Q: What does r2SCAN meta-GGA give for orthorhombic bismuth antimonate [Pnna, orthorhombic]?
A: The G-modulus is 57 GPa and the Young's modulus is 148 GPa.

Task: estimate the GGA-PBEsol result for tetragonal Sc4Ge2C [I4/mmm, tetragonal].
Answer: G-modulus 64 GPa and Young's modulus 157 GPa

Task: estimate the r2SCAN meta-GGA result for monoclinic Na2NbO2(AsO4) [C2/c, monoclinic].
Answer: G-modulus 31 GPa and Young's modulus 79 GPa

Q: What does r²SCAN+rVV10 give for monoclinic ordered CaTe0.25S0.75 [C2/m, monoclinic]?
A: The G-modulus is 38 GPa and the Young's modulus is 93 GPa.

Task: estimate the r²SCAN+U result for cubic NaCu6O8 [Fm-3m, cubic].
Answer: G-modulus 43 GPa and Young's modulus 116 GPa

Q: What does r2SCAN meta-GGA give for rhombohedral MgAl2GeO6 [R3, rhombohedral]?
A: The G-modulus is 137 GPa and the Young's modulus is 341 GPa.

Task: estimate the r2SCAN meta-GGA result for Ca3InTe4 [Pm-3m].
Answer: G-modulus 23 GPa and Young's modulus 58 GPa

Task: estimate the r²SCAN+rVV10 result for monoclinic BaSrC3 [Cm, monoclinic].
Answer: G-modulus 25 GPa and Young's modulus 66 GPa